Calculated properties

With LAK on r²SCAN geometries, we obtain for 4H-SiC (P63mc) doped with 7.6×10²⁰ cm⁻³ Pb (1.56% of the C sublattice) (ordered neutral h-site dopants, 4 Si neighbors, undoped-host lattice (r2SCAN), site sym. 3m, w/o SOC) (remark: not checked against measurements; another form is close in energy, and other methods may prefer it) a host-band free-carrier density normalised to the dopant density of 0.00.

Calculations on InGaZnO₄ (space group R3m) doped with 1.4×10²¹ cm⁻³ V on 11.1% of the Ga sites (periodically doped crystal, Ga and Zn segregated by layer, neutral dopants in a Cs configuration, cell held at the pristine r2SCAN size and shape, no spin-orbit interaction) with TASK on r²SCAN geometries (remark: not checked against measurements; another form is close in energy, and other methods may prefer it; one dopant per cell can't show mixed charge states) yield a host-band free-carrier density normalised to the dopant density of 0.00.

With LAK on r²SCAN geometries, we obtain for anatase TiO2 (I41/amd) with Ce on 1.56% of the Ti sites (4.6×10²⁰ cm⁻³) (periodic array of neutral dopants, at the undoped r2SCAN lattice, no spin-orbit coupling) (remark: not checked against measurements) a host-band free-carrier density normalised to the dopant density of 0.00.

With LAK on r²SCAN geometries, we obtain for InGaZnO₄ (space group R3m) doped with 1.4×10²¹ cm⁻³ S on 2.78% of the O sites (Ga and Zn separated into different layers, periodic neutral dopants, 1Ga+3Zn neighbor site, undoped r2SCAN lattice parameters, site sym. m, w/o SOC) (remark: not checked against measurements; another form is close in energy, and other methods may prefer it) a host-band free-carrier density normalised to the dopant density of 0.00.

Calculations on hexagonal SiC (4H, P6₃mc) with 1.3×10²¹ Ti atoms/cm³ occupying 2.78% of the Si positions (neutral dopant in a periodic supercell, quasi-cubic site with 4 C neighbors, undoped r2SCAN lattice parameters, 3m site symmetry, without SOC) with LAK on r²SCAN geometries (remark: not checked against measurements; another form is close in energy, and other methods may prefer it) yield a host-band free-carrier density normalised to the dopant density of 0.00.

Calculations on Os-substituted 2H-WS₂ (P63/mmc, 4.17% of W replaced, N_Os = 7.7×10²⁰ cm⁻³) (bulk layered crystal, periodic neutral dopants, undoped r2SCAN+rVV10 lattice, site symmetry mm2, no SOC) with TASK on r²SCAN+rVV10 geometries (remark: not checked against measurements; one dopant per cell can't show mixed charge states) yield a host-band free-carrier density normalised to the dopant density of 0.00.

With HSE06 on r²SCAN geometries, we obtain for N-site-doped GaN (P63mc, [Sn]/([Sn]+[N]) = 2.78%, N_Sn = 1.2×10²¹ cm⁻³) (without spin-orbit coupling, periodic arrangement of neutral dopant atoms, undoped bulk r2SCAN cell dimensions) (remark: not checked against measurements; one dopant per cell can't show mixed charge states) a host-band free-carrier density normalised to the dopant density of 0.00.

Calculations on GaP (F-43m) with C on 1.56% of the Ga sites (3.9×10²⁰ cm⁻³) (periodic array of neutral dopants, at the undoped r2SCAN lattice, no spin-orbit coupling) with LAK on r²SCAN geometries (remark: not checked against measurements; one dopant per cell can't show mixed charge states) yield a host-band free-carrier density normalised to the dopant density of 0.00.

Calculations on 2H-MoS2 (P63/mmc) with Ru on 4.17% of the Mo sites (7.7×10²⁰ cm⁻³) (bulk layered crystal, periodic array of neutral dopants, at the undoped r2SCAN+rVV10 lattice, site symmetry mm2, no spin-orbit coupling) with r²SCAN on r²SCAN+rVV10 geometries (remark: not checked against measurements; another form is close in energy, and other methods may prefer it; one dopant per cell can't show mixed charge states) yield a host-band free-carrier density normalised to the dopant density of 0.00.

Calculations on hexagonal SiC (4H, P6₃mc) with 1.3×10²¹ Tl atoms/cm³ occupying 2.78% of the C positions (ordered neutral h-site dopants, 4 Si neighbors, undoped-host lattice (r2SCAN), site sym. 3m, w/o SOC) with LAK on r²SCAN geometries (remark: not checked against measurements; another form is close in energy, and other methods may prefer it; one dopant per cell can't show mixed charge states) yield a host-band free-carrier density normalised to the dopant density of 0.00.

With HSE06 on r²SCAN geometries, we obtain for Zn₂SnO₄ (P₄₁₂₂) with Ge replacing 12.5% of the Sn atoms, i.e. 1.5×10²¹ Ge atoms per cm³ (without spin-orbit coupling, periodic arrangement of neutral dopant atoms, undoped bulk r2SCAN cell dimensions) (remark: not checked against measurements) a host-band free-carrier density normalised to the dopant density of 0.00, a computed energy gap of the pure host crystal of 3.226 eV and a computed lowest unoccupied minus highest occupied band energy in the doped supercell over the k-point set of 3.163 eV.

Calculations on InGaZnO₄ (space group R3m) doped with 1.4×10²¹ cm⁻³ Mn on 11.1% of the Zn sites (crystal with separate Ga and Zn layers, neutral dopants in a periodic supercell, undoped r2SCAN lattice parameters, without SOC) with HSE06 on r²SCAN geometries (remark: not checked against measurements; one dopant per cell can't show mixed charge states) yield a host-band free-carrier density normalised to the dopant density of 0.00.

With LAK on r²SCAN geometries, we obtain for SiGe (space group F-43m) doped with 3.7×10²⁰ cm⁻³ Mn occupying 1.56% of the Si sublattice (ordered-alloy model without spin-orbit coupling, periodic arrangement of neutral dopant atoms, undoped bulk r2SCAN cell dimensions) (remark: not checked against measurements; one dopant per cell can't show mixed charge states) a host-band free-carrier density normalised to the dopant density of 0.00.

Calculations on Zn₂SnO₄ (P₄₁₂₂) with Hf replacing 25% of the Sn atoms, i.e. 3.1×10²¹ Hf atoms per cm³ (without spin-orbit coupling, periodic arrangement of neutral dopant atoms, undoped bulk r2SCAN cell dimensions) with r2SCAN (remark: not checked against measurements) yield a host-band free-carrier density normalised to the dopant density of 0.00.

With HSE06 on r²SCAN+rVV10 geometries, we obtain for 2H-MoS₂ (space group P63/mmc) doped with 2.3×10²¹ cm⁻³ tellurium occupying 6.25% of the sulfur sites (bulk layered structure, periodically repeated neutral impurities, r2SCAN+rVV10 lattice of the pure host, spin-orbit coupling not included) (remark: not checked against measurements) a host-band free-carrier density normalised to the dopant density of 0.00 and a computed energy gap of the pure host crystal of 1.489 eV.

With HSE06 on r²SCAN geometries, we obtain for SiGe (space group F-43m) doped with 3.7×10²⁰ cm⁻³ Pb occupying 1.56% of the Ge sublattice (ordered-alloy model without spin-orbit coupling, periodic arrangement of neutral dopant atoms, undoped bulk r2SCAN cell dimensions) (remark: not checked against measurements) a host-band free-carrier density normalised to the dopant density of 0.00, a computed energy gap of the pure host crystal of 1.092 eV and a computed lowest unoccupied minus highest occupied band energy in the doped supercell over the k-point set of 1.064 eV.

With LAK on r²SCAN geometries, we obtain for hexagonal SiC (4H, P6₃mc) with 1.3×10²¹ Cd atoms/cm³ occupying 2.78% of the C positions (ordered neutral h-site dopants, 4 Si neighbors, undoped-host lattice (r2SCAN), site sym. 3m, w/o SOC) (remark: not checked against measurements; another form is close in energy, and other methods may prefer it; one dopant per cell can't show mixed charge states) a host-band free-carrier density normalised to the dopant density of 0.00.

With r2SCAN, we obtain for InAlP2 (P-4m2) with Si on 1.56% of the P sites (3.4×10²⁰ cm⁻³) (ordered alloy, periodic array of neutral dopants, at the undoped r2SCAN lattice, no spin-orbit coupling) (remark: not checked against measurements; one dopant per cell can't show mixed charge states) a host-band free-carrier density normalised to the dopant density of 0.00.

Calculations on GaAs (space group F-43m) doped with 6.9×10²⁰ cm⁻³ Tl occupying 3.12% of the Ga sublattice (without spin-orbit coupling, periodic arrangement of neutral dopant atoms, undoped bulk r2SCAN cell dimensions) with TASK on r²SCAN geometries (remark: not checked against measurements) yield a host-band free-carrier density normalised to the dopant density of 0.00.

With HSE06 on r²SCAN geometries, we obtain for MgZnO2 (Pmc21) with Sn on 6.25% of the Zn sites (1.3×10²¹ cm⁻³) (ordered alloy, periodic array of neutral dopants, at the undoped r2SCAN lattice, no spin-orbit coupling) (remark: not checked against measurements; one dopant per cell can't show mixed charge states) a host-band free-carrier density normalised to the dopant density of 0.00.

With r2SCAN, we obtain for InSb (space group F-43m) doped with 2.3×10²⁰ cm⁻³ O occupying 1.56% of the Sb sublattice (periodic doping, neutral charge state, lattice vectors held at pristine r2SCAN+rVV10 values, SOC off) (remark: not checked against measurements; one dopant per cell can't show mixed charge states) a host-band free-carrier density normalised to the dopant density of 0.00.

With LAK on r²SCAN geometries, we obtain for InAs (F-43m) with F on 3.12% of the As sites (5.6×10²⁰ cm⁻³) (periodic array of neutral dopants, at the undoped r2SCAN+rVV10 lattice, site symmetry mm2, no spin-orbit coupling) (remark: not checked against measurements; one dopant per cell can't show mixed charge states) a host-band free-carrier density normalised to the dopant density of 0.00.